Mo4MnGaSe8 [F-43m], -3% biaxial strain in the (111) plane / r²SCAN / largest spin moment on one atom 3.176 μB
WPt2S4Se2 [P3m1] / rev-vdW-DF2 / density of states within about 0.2 eV of the Fermi level 0.136 states/eV per atom
Sr3Hg2Sn2 [Immm] / r²SCAN (remark: doubtful: it includes the strain energy of another functional's geometry) / formation energy -0.63 eV per atom
rhombohedral arsenic / r²SCAN+D3(BJ) (remark: without LO-TO splitting) / highest zone-center phonon frequency 262 cm⁻¹ [expt.: highest zone-centre phonon = 257 cm⁻¹ (A1g mode, crystalline arsenic, Raman)]